When the (001) surface of Au5Ag2In3 (C2/c, monoclinic) (7.7 Å film) is calculated with r2SCAN, the N(E) within ~0.2 eV of EF is 0.351 states/eV per atom.

We ran PBEsol on WAs (Pnma) and found that its calculated bandgap is 0.00 eV.

When the Cl_Te defect in MgPd5Te (P4/mmm, tetragonal) (1 in 4) is calculated with r2SCAN, the N(E) within ~0.4 eV of EF is 0.365 states/eV per atom.

When the In_Si defect in wurtzite-stannite Cu2ZnSiSe4 (1 in 4) is calculated with r2SCAN+rVV10, the substitution energy E_sub is -0.10 eV.

We ran HSEsol on the (110) surface of K3In2Br5 (I4/mmm, tetragonal) (9.8 Å film) and found that its calculated bandgap is 2.88 eV.

We ran r2SCAN+rVV10 on Mo substituting for As (6-fold site) in α-As2Te3 (C2/m) (25% Mo) and found that its lattice parameter a is 14.50 Å, its b-axis lattice constant is 3.800 Å, its c is 10.12 Å, its doped-site bond distance d_avg, averaged over the 6 nearest neighbours is 2.746 Å and its ΔV_atom/V_atom is -5.532 %.

We ran MACE-MPA-0 (machine-learned potential) on Sc2VC2 (C2/c, monoclinic) and found that its volume per atom is 13.5 Å3/atom.

We ran r2SCAN on K2NiF4-type Sr2RuO4 and found that its N(E) within ~0.2 eV of EF is 0.498 states/eV per atom.

When the (10-10) surface of V3Mo3Si2 (R32, rhombohedral) (9.7 Å film) is calculated with HSE06 (remark: doubtful: it includes the strain energy of another functional's geometry), the surface energy σ is 3.11 J m⁻².

We ran PET-OMAD-S (machine-learned potential) on MgCdZnS3 (P63mc, hexagonal) and found that its GH is 20.40 GPa, its Young's modulus E in the Hill approximation is 55.16 GPa, its C11 is 90.65 GPa, its C12 is 50.88 GPa, its C13 is 42.39 GPa and its C33 is 107.5 GPa.

When As substituting for Si in Ta4SiSe8 (F-43m) (1 in 4) is calculated with HSE06, the substitution energy E_sub is -0.01 eV.

When the Te_Mg defect in layered hexagonal MgMoN2 (1 in 8) is calculated with LDA (remark: doubtful: it includes the strain energy of another functional's geometry), the substitution energy E_sub is 9.28 eV.

We ran r2SCAN on K2PtCl6-type K2RuBr6 and found that its N(E) within ~0.4 eV of EF is 0.407 states/eV per atom, its spin polarization P close to the Fermi level is -99.44 % and its max. atomic spin moment ms is 1.455 μ_B.

When V substituting for W in WPd3Cu2 (P4/mmm) (1 in 4) is calculated with HSE12s, the N(E) within ~0.4 eV of EF is 0.427 states/eV per atom.

We ran mBJ on the Ta_Ni defect in 2H-BaNiO3 (1 in 6) and found that its total magnetization of the cell is 1 μ_B and its max. atomic spin moment ms is 0.754 μ_B.

When the (100) surface of CuZn2Al (Pmmn) (6.4 Å film) is calculated with r2SCAN, the surface energy σ is 0.85 J m⁻².

When the (11-20) surface of Cd2SnS2Se (P3m1, trigonal) (9.9 Å film) is calculated with PBEsol, the surface energy σ is 0.51 J m⁻².

When the (010) surface of InGa4PAs4 (Imm2, orthorhombic) (8.1 Å film) is calculated with HSE06, the calculated direct band gap is 1.826 eV.

We ran MS0 on the (100) surface of KAg2PSe4 (I-42m, tetragonal) (10.3 Å film) and found that its ionization energy is 4.77 eV.

We ran PBEsol on the (100) surface of Pd5Zn2Si (Pbam, orthorhombic) (8.1 Å film) and found that its calculated bandgap is 0.00 eV.

When the neutral Sr_Y defect (site 3 of 3) in SrY3In4 (P4/mmm, tetragonal) (32-atom cell, from the pure elements) is calculated with r2SCAN+SOC, the formation energy E_f is 0.47 eV.

When the neutral v_Se defect in In2Ga2SeTe3 (P3m1, trigonal) (32-atom cell, from the pure elements) is calculated with MS1 (remark: doubtful: it includes the strain energy of another functional's geometry), the formation energy E_f is 2.28 eV.

When the (101) surface of LaRhSb2 (P4/nmm) (12.0 Å film) is calculated with LDA, the vacuum work function is 4.31 eV.

When KLaSSe (R3m, rhombohedral) is calculated with HSE06, the calculated bandgap is 3.19 eV.